- Sr<sub>6</sub>Au<sub>2</sub>NS in #14: r2SCAN+rVV10 plasma frequency 1.72 eV, rms Fermi velocity 2.36 ×10⁵ m/s, resistivity times mean free path 41.7 ×10⁻¹⁶ Ω m², lowest plasma frequency 1.59 eV, highest plasma frequency 1.95 eV, resistivity times mean free path along best axis 33.1 ×10⁻¹⁶ Ω m²
- La<sub>2</sub>NiPd<sub>3</sub>Al<sub>4</sub> in #115: r2SCAN meta-GGA field gradient Vzz (La) 3.68 ×10²¹ V/m², field gradient's asymmetry (La) 0.66, quadrupole coupling size (La) 18.3 MHz, highest NQR line (La) 3.75 MHz, field gradient Vzz (Ni) 1.65 ×10²¹ V/m², field gradient's asymmetry (Ni) 0.00
- CaMn<sub>3</sub>Ga<sub>4</sub>O<sub>12</sub> in #204: r2SCAN+U elastic constant (C11) 315 GPa, elastic constant (C12) 152 GPa, elastic constant (C44) 95.2 GPa
- ZrTaGaC in #187: r2SCAN meta-GGA states at the Fermi level 0.34 per eV per atom
- ZrCu<sub>8</sub>In<sub>3</sub> in #156: r2SCAN meta-GGA colour CIELAB (L*) 86, colour CIELAB (a*) 0.00, colour CIELAB (b*) 8, colour CIELAB (C*) 8
- LuU<sub>4</sub>O<sub>4</sub>S<sub>5</sub> in #139: r2SCAN meta-GGA interband ε2 (0.5 eV) 4.9, interband ε2 (0.75 eV) 5.4, interband ε2 (1 eV) 3.4, interband ε2 (1.25 eV) 2.4, interband ε2 (1.5 eV) 2.1, interband ε2 (2 eV) 0.73
- KNaZrCl<sub>6</sub> in #163: r2SCAN+rVV10 mean Bader charge (K) 0.88 e, mean Bader charge (Na) 0.88 e, mean Bader charge (Zr) 2.48 e, mean Bader charge (Cl) -0.71 e
- Rb4US5 in I4, no. 79: r2SCAN+rVV10 nearest neighbours (U–S) 2.51 Å, nearest neighbours (Rb–S) 3.21 Å
- CsH<sub>5</sub>P<sub>2</sub>O<sub>6</sub> in #15: r2SCAN shifted to the HSE06 gap refractive index at 589 nm (along b) 1.52, refractive index at 589 nm (at 41° from a) 1.53, refractive index at 589 nm (at 12° from c) 1.56
- Cs<sub>2</sub>K<sub>3</sub>TlCl<sub>6</sub> in #12: r2SCAN+rVV10 electron mass (along b) 0.61 m_e, electron mass (normal to the ab plane) 1.2 m_e, electron mass (along a) 3.0 m_e
- Tl<sub>2</sub>CrTi<sub>2</sub>S<sub>6</sub> in #2: r2SCAN meta-GGA energy above hull 17 meV/atom, cohesive energy 4.33 eV/atom, density 5.10 g/cm³, formation energy with spin-orbit coupling -1.141 eV/atom
- K<sub>3</sub>Ac<sub>2</sub>NpSe<sub>6</sub> in #12: r2SCAN+rVV10 electrons per atom (filled shells, Np 5f) 4.2, band centre from the valence band top (filled shells, Np 5f) -0.28 eV, electrons per atom (filled shells, Se 4p) 4.8, band centre from the valence band top (filled shells, Se 4p) -2.27 eV
- BaMn(PO<sub>4</sub>)<sub>2</sub> in #12: r2SCAN+U bulk modulus 77 GPa
- C<sub>14</sub>H<sub>9</sub>Fe<sub>2</sub>O<sub>7</sub>PS<sub>2</sub> in #2: r2SCAN+rVV10 energy above hull 326 meV/atom, cohesive energy 5.21 eV/atom, density 1.93 g/cm³
- Fe<sub>5</sub>As in #65: r2SCAN meta-GGA interband ε2 (0.5 eV) 71, interband ε2 (0.75 eV) 43, interband ε2 (1 eV) 35, interband ε2 (1.25 eV) 29, interband ε2 (1.5 eV) 27, interband ε2 (2 eV) 20
- ZrTi<sub>2</sub>Cu in #123: r2SCAN meta-GGA reflectance (450 nm) 56 %, reflectance (550 nm) 59 %, reflectance (633 nm) 58 %, reflectance (650 nm) 59 %
- ScZrCuGa in #216: r2SCAN meta-GGA wavelength (dip in reflectance) 400 nm, reflectance (dip in reflectance) 39 %
- C<sub>12</sub>H<sub>19</sub>Ga in #2: r2SCAN+rVV10 mean Bader charge (Ga) 1.31 e, mean Bader charge (C) -0.13 e, mean Bader charge (H) 0.01 e
- C<sub>10</sub>H<sub>23</sub>NOZn in #2: r2SCAN+rVV10 shifted to the HSE06 gap refractive index at long wavelengths 1.60, electronic permittivity 2.55, refractive index at 589 nm 1.61, birefringence at long wavelengths 0.017, birefringence at 589 nm 0.019, Abbe number 57
- Sc<sub>3</sub>Te<sub>2</sub>S<sub>2</sub> in #12: r2SCAN meta-GGA width of hyperbolic range 0.10 eV, mean interband ε2 from 800 to 2500 nm 5.1
- C<sub>2</sub>H<sub>6</sub>KNO<sub>4</sub>S<sub>2</sub> in #14: r2SCAN+rVV10 mean Bader basin volume (K) 20.2 Å³, mean Bader basin volume (C) 10.9 Å³, mean Bader basin volume (O) 17.9 Å³, mean Bader basin volume (N) 16.0 Å³, mean Bader basin volume (H) 5.6 Å³, mean Bader basin volume (S) 5.5 Å³
- TaVB<sub>3</sub> in #63: r2SCAN meta-GGA unscreened plasma energy of free electrons 4.87 eV, least unscreened plasma energy over polarisations 4.35 eV, plasmonic quality −ε1/ε2 at 633 nm 0.15, sunlight absorbed by an opaque piece 37 %, daylight through a 10 nm film 22 %, mean interband ε2 from 800 to 2500 nm 49
- Sc<sub>4</sub>Pt<sub>3</sub>Ge in #166: r2SCAN meta-GGA states at the Fermi level per eV per atom of its element (Sc 3d) 0.65, states at the Fermi level per eV per atom of its element (Pt 5d) 0.24, states at the Fermi level per eV per atom of its element (Ge 4s) 0.034, states at the Fermi level per eV per atom of its element (Ge 4p) 0.27
- LaIr<sub>2</sub>Ge<sub>2</sub> in #139: r2SCAN meta-GGA colour CIELAB (L*) 72, colour CIELAB (a*) 3, colour CIELAB (b*) -1, colour CIELAB (C*) 3